Computed values

r2SCAN run on (100) Ca3Ni2O7 surface [Cmc21], top layer O, then Ca finished: surface energy γ = 0.8 J/m²
r2SCAN with HSE06 band edges run on Bi2O11Te4 [P21/c], H interstitial defect, under the most favorable growth conditions for the defect (remark: further charges may be stable) finished: midgap formation energy = 0.54 eV
r2SCAN with HSE06 band edges run on AgAlS4Zn2 [I-42m], N substituting for S, under the most favorable growth conditions for the defect (remark: further charges may be stable) finished: midgap formation energy = 2.46 eV
r2SCAN run on (001) FeGeV2 surface [Ama2], top layer Ge, then V and, on the other side, top layer Fe, then V finished: average surface energy = 2.25 J/m², mean direction-averaged surface stress (tensile positive) = 2.0 N/m
HSE06 run on cubic diamond (carbon), substitutional S atom adjacent to a substitutional S atom (remark: S_C–S_C(+3) may not be converged) finished: total magnetisation (charge state +3) = 1 μB
HSE06 run on CuS5Sb2Sc [Cmc21], F substituting for S, 4a position with (x, y, z) = (0, 0.15, 0.43) finished: transition level (+1/−1) above Ev = 1.20 eV, transition level (+1/−1) below Ec = 0.38 eV
r2SCAN run on Mg0.857Zn0.143V2O6 [C2/m], random alloy finished: atomic volume = 11 Å³ per atom
r2SCAN run on (001) Ca2O9V2 surface [C2/c], top layer O, then O finished: magnetic moment within the atomic spheres of the uppermost O atoms = 0.00 μB
r2SCAN run on (100) O9P2Ti2 surface [P-1], top layer O, then O finished: surface energy γ = 0.7 J/m²
r2SCAN run on C0.969Si0.031 [Fd-3m], random alloy finished: formation energy from the elements = 0.2 eV/atom
r2SCAN+rVV10 run on (10-2) CuITe2 surface [P21/c], top layer CuI, then Te, from the bulk band edges finished: E_vac − E_CBM = 4.7 eV
r2SCAN+rVV10 run on Pt0.85Mo0.15Se2 [P-3m1], randomly mixed alloy finished: heat of mixing = 30.5 meV atom⁻¹, regular-solution interaction parameter = 0.717 eV per shared site, total spin moment per atom = 0.00 μB per atom, theoretical density = 8.65 g/cm³, (V − V_Vegard)/V_Vegard = 2.1 %
r2SCAN+rVV10 run on NbS4V [Pm] finished: vertical distance between the top and bottom atoms of a layer = 3.08 angstrom, strain ε of the layer when freed from the bulk = 0.0 %, bulk layer spacing d = 6.08 angstrom, closest interlayer contact distance = 3.55 angstrom
r2SCAN with HSE06 band edges run on N10Si7Sr [Pc], interstitial Si, under the most favorable growth conditions for the defect finished: defect formation energy ΔHD,q (q = -2, EF = EV) = 13.14 eV, defect formation energy ΔHD,q (q = -3, EF = EV) = 18.77 eV, defect formation energy ΔHD,q (q = -4, EF = EV) = 22.85 eV
r2SCAN run on Cu2ZnGe0.625Sn0.375S4 [I-42m], randomly mixed alloy finished: heat of mixing = 2.8 meV atom⁻¹, regular-solution interaction parameter = 0.097 eV per shared site, theoretical density = 4.49 g/cm³, (V − V_Vegard)/V_Vegard = 0.0 %
HSE06 run on Cd2O17P6 [P21/c], C substituting for O, 2a position with (x, y, z) = (0, 0, 0) (remark: By its imaginary polar vibration the perfect crystal would distort at 0 K, and these numbers are for the undistorted form) finished: double donor level (+2/+1) above Ev = 1.35 eV, double donor level (+2/+1) below Ec = 5.09 eV, donor level (+1/0) above Ev = 2.08 eV, donor level (+1/0) below Ec = 4.36 eV, acceptor level (0/−1) above Ev = 3.55 eV, acceptor level (0/−1) below Ec = 2.90 eV
r2SCAN run on (10-10) AgLa3S7Sn surface [P63], top layer a half layer of Ag, then 2 S finished: direction-averaged surface stress (tensile positive) = 0.8 N/m
r2SCAN run on (123) In6Sc5Y surface [Immm], top layer In6Sc5Y, then In6Sc5Y finished: shift of the outer In atoms toward the vacuum, relative to the slab midplane = 0.06 angstrom, shift of the outer Sc atoms toward the vacuum, relative to the slab midplane = -0.06 angstrom, shift of the outer Y atoms toward the vacuum, relative to the slab midplane = 0.14 angstrom
r2SCAN run on (001) monoclinic double perovskite CaMoO6Sr2 surface, top layer O, then 2 Sr, from the bulk band edges finished: ionization potential = 4.8 eV
r2SCAN run on kyanite (Al2O5Si), (001) surface plane, top layer 2 O, then Al and O finished: ESS − EV (filled surface states) = 0.66 eV, onset of empty surface states below the bulk CB edge = 0.70 eV, direction-averaged surface stress (tensile positive) = 2.4 N/m
HSE06 run on alpha-quartz silica [P3221], C substituting for Si adjacent to C substituting for Si (remark: C_Si–C_Si(0) may not be converged; the host may rearrange around C_Si–C_Si(-1)) finished: acceptor level (0/−1) above Ev = 6.03 eV, acceptor level (0/−1) below Ec = 1.75 eV
r2SCAN+rVV10 run on (0001) MnPt3Se8 surface [R-3m], top layer 4 Se, then MnPt3 finished: magnetic moment within the atomic spheres of the uppermost Mn atoms = 3.27 μB
r2SCAN+rVV10 run on SbScSe3 [P21/m] finished: exfoliation energy normalised by in-plane area = 16.4 meV/Å^2, E_exfoliation = 45 meV atom⁻¹, exfoliation energy relative to a lower-energy bulk stacking = 17.2 meV/Å^2
r2SCAN run on half-Heusler YPdBi [F-43m], (100) surface, ending in YBi over Pd and, on the other side, ending in Pd over YBi finished: average surface energy = 1.07 J/m², mean direction-averaged surface stress (tensile positive) = 0.7 N/m
r2SCAN+rVV10 run on Cd2Cl6Mg [C2/m] finished: exfoliation energy normalised by in-plane area = 11.6 meV/Å^2, E_exfoliation = 48 meV atom⁻¹, monolayer E_vac − E_VBM = 8.32 eV, monolayer electron affinity = 3.42 eV
r2SCAN run on rutile iridium oxide, neutral O-site vacancy, O-rich limit finished: formation energy E_f = 3.7 eV
r2SCAN+rVV10 run on NaH2AsO4·H2O [P21/m], (101) surface, ending in half a plane of H over 2 O finished: surface energy γ = 0.3 J/m²
HSE06 run on (121) CuC5N2H5I surface [P-1], top layer H, then I, from the bulk band edges finished: ionization potential = 5.7 eV
HSE06 run on (102) AgCa2FeO3Se surface [P4/nmm], top layer a half layer of O, then Fe, a half layer of O and Ca, from the bulk band edges finished: E_vac − E_CBM = 2.4 eV
r2SCAN with HSE06 band edges run on Ba2O5Y2 [C2/m], Ba-site vacancy (remark: further charges may be stable) finished: 300 K emission peak width (FWHM) for capture of a CBM electron by the -1 charge state = 0.58 eV
HSE06 run on CCuLiO3 [P21/c], interstitial Cu (remark: further charges may be stable) finished: transition level (+1/−1) above Ev = 1.80 eV, transition level (+1/−1) below Ec = 1.76 eV
r2SCAN with HSE06 band edges run on HK2S4SbZn [P-1], Cl substituting for S, 2i site at (0.01, 0.8, 0.29), in equilibrium with the host's decomposition products finished: defect formation energy ΔHD,q (q = +1, EF = EV) = -0.17 eV, defect formation energy ΔHD,q (q = 0, EF = EV) = 1.76 eV, defect formation energy ΔHD,q (q = -1, EF = EV) = 4.09 eV